Simulation summary

a mean-field microkinetic model on optB88-vdW//rev-vdW-DF2 (worse than guessing on published processes) gives thermally driven ALD of rhodium on rhodium (111) with Rh(C5H7O2)3, O2 and NH3 dosed in that order (doses: 10 Pa for 2 s then 100 Pa for 10 s then 100 Pa for 10 s, with 5 s purges, acac: acetylacetonate) (remark: this model missed its lab check; the model has no sink for the precursor's carbon, so any that stays limits growth; no sign that the precursor is stable) a T_max of the ALD window (temperature scan from 50 to 400 °C) of 400 °C.